DFT results

monoclinic Na3VF6 by DFT-HSE06 → calculated gap between filled and empty levels 3.715 eV, largest spin moment on one atom 1.653 μB